First-principles data

DFT (PBEsol) run on NaAgH2O2 (space group No. 28) finished: lowest ω_opt(Γ) (< 0 if imaginary) = 23.47 cm⁻¹, average electronic part of the relative permittivity = 4.009, direction-averaged n(0) = 2.002
r2SCAN meta-GGA run on Sn2CGe (space group No. 115), external pressure of 1.5 GPa finished: lowest ω_opt(Γ) (< 0 if imaginary) = 76.46 cm⁻¹
DFT (PBEsol) run on PbGe2C3 (space group No. 156), lattice parameters set to PbSi2C3 values finished: lowest ω_opt(Γ) (< 0 if imaginary) = 73.22 cm⁻¹
SevenNet-l3i5 (machine-learned potential) run on LuTiSi2O7 (space group No. 15) finished: lowest ω_opt(Γ) (< 0 if imaginary) = 67.61 cm⁻¹
SevenNet-l3i5 (machine-learned potential) run on AuCdIn8 (space group No. 21) finished: lowest ω_opt(Γ) (< 0 if imaginary) = 21.28 cm⁻¹
SevenNet-l3i5 (machine-learned potential) run on rhombohedral Bi (space group R-3m), at 4.5 GPa finished: lowest ω_opt(Γ) (< 0 if imaginary) = 58.69 cm⁻¹
DFT (PBE) run on ordered Mg0.5Zn0.5O (space group No. 166), +2% biaxial strain in (0001), no Poisson relaxation finished: lowest ω_opt(Γ) (< 0 if imaginary) = 133.1 cm⁻¹, average electronic part of the relative permittivity = 4.185, direction-averaged n(0) = 2.046, extraordinary minus ordinary refractive index = -0.027
PBE+D3(BJ) run on BiYO2Te (space group I4mm), +2.4% uniaxial strain along [100] finished: lowest ω_opt(Γ) (< 0 if imaginary) = 53.25 cm⁻¹
DFT (PBEsol) run on Sc2SeTe2, sheet finished: lowest ω_opt(Γ) (< 0 if imaginary) = 51.43 cm⁻¹
GFN1-xTB (tight binding) run on In2AlP2As (space group No. 156) finished: lowest ω_opt(Γ) (< 0 if imaginary) = 24.39 cm⁻¹
DFT (PBEsol) run on AlBNAs (space group R3m), -2.25% biaxial strain in the (0001) plane finished: lowest ω_opt(Γ) (< 0 if imaginary) = 152.2 cm⁻¹
GFN1-xTB (tight binding) run on SiGe (space group P1), at 2.5 GPa finished: lowest ω_opt(Γ) (< 0 if imaginary) = 77.02 cm⁻¹
PET-MAD-S 1.6+D3(BJ) (machine-learned potential) run on WS2 (space group P63/mmc) finished: lowest ω_opt(Γ) (< 0 if imaginary) = 27.12 cm⁻¹
PET-OMat-S (machine-learned potential) run on TaNb2V3N6 (space group No. 6) finished: lowest ω_opt(Γ) (< 0 if imaginary) = 167.2 cm⁻¹
GFN1-xTB (tight binding) run on InAl2P2As (space group No. 119) finished: lowest ω_opt(Γ) (< 0 if imaginary) = 58.76 cm⁻¹
r²SCAN+D3(BJ)-ATM run on La4N2Te3 (space group No. 58) finished: lowest ω_opt(Γ) (< 0 if imaginary) = 30.30 cm⁻¹
r2SCAN meta-GGA run on Mg2Sn (space group No. 225), lattice parameters set to Mg2Pb values finished: lowest ω_opt(Γ) (< 0 if imaginary) = 183.1 cm⁻¹
DFT (PBEsol) run on HgZn2Te3 (space group P63mc) finished: lowest ω_opt(Γ) (< 0 if imaginary) = 17.45 cm⁻¹
DFT (PBEsol) run on pyrite-type CdS2, ε_[111] = +3%, uniaxial finished: lowest ω_opt(Γ) (< 0 if imaginary) = 50.71 cm⁻¹, average electronic part of the relative permittivity = 8.079, direction-averaged n(0) = 2.842
PW91 run on rhombohedral KNbO3 (space group R3m) finished: lowest ω_opt(Γ) (< 0 if imaginary) = 178.9 cm⁻¹
GFN1-xTB (tight binding) run on GeC (space group P3m1), -1.5% biaxial strain in the (0001) plane finished: lowest ω_opt(Γ) (< 0 if imaginary) = 87.46 cm⁻¹
PET-OMat-S (machine-learned potential) run on Y6ScInN8 (space group No. 12) finished: lowest ω_opt(Γ) (< 0 if imaginary) = 89.56 cm⁻¹
r2SCAN meta-GGA run on WMoS2Se2, sheet, +2.25% biaxial strain in its plane finished: lowest ω_opt(Γ) (< 0 if imaginary) = 112.6 cm⁻¹
SevenNet-0 (machine-learned potential) run on V4N (space group No. 221) finished: lowest ω_opt(Γ) (< 0 if imaginary) = 102.8 cm⁻¹